DFT results

| formula | symmetry | method | net magnetic moment [μB per atom] |
|---|---|---|---|
| CeRhAl | Pnma | r2SCAN | 0.23 |
| tetragonal MnMo3Nb4 | No. 123 | r2SCAN | 0.00 |
| tetragonal CoCsBr4 | No. 98 | r2SCAN+U+rVV10 | 0.00 |
| FeAlW2O8 | P-1 | r2SCAN+U | 0.00 |
| orthorhombic MnZnSiO4 | No. 63 | r2SCAN+U | 0.00 |
| monoclinic TiNaFr2F6 | No. 12 | r2SCAN+U | 0.10 |
| monoclinic OsCaNa2Cl8 | No. 10 | r2SCAN+rVV10 | 0.00 |
| tetragonal MnFrF4 | No. 85 | r2SCAN+U | 0.67 |
| cubic RhFe4Zr | No. 216 | r2SCAN | 1.76 |
| monoclinic Tc2CoPbO8 | No. 12 | r2SCAN+U | 0.08 |
| Na2Li2NpO4 | C2/m | r2SCAN | 0.00 |
| hexagonal GaCo3Y2 | No. 194 | r2SCAN | 0.66 |
| orthorhombic Ga6V6Sc | No. 71 | r2SCAN | 0.10 |
| CuNi6S8 | R-3 | r2SCAN | 0.16 |
| monoclinic PdMgAgF6 | No. 15 | r2SCAN | 0.00 |
| monoclinic TiPuKO5 | No. 15 | r2SCAN | 0.38 |
| orthorhombic Cr4GaN3 | No. 63 | r2SCAN | 0.00 |
| K6PuO6 | R-3 | r2SCAN+U | 0.15 |
| Ba2TlPb | P21/m | r2SCAN | 0.00 |
| triclinic MnPS4 | No. 2 | r2SCAN+rVV10 | 0.00 |
| cubic NiCoHfSc | No. 216 | r2SCAN | 0.00 |
| monoclinic PtCuO4 | No. 14 | r2SCAN+U | 0.49 |
| monoclinic UYRb2Te4 | No. 10 | r2SCAN+rVV10 | 0.00 |
| trigonal KTi3Si2O25P6 | No. 163 | r2SCAN+U | 0.03 |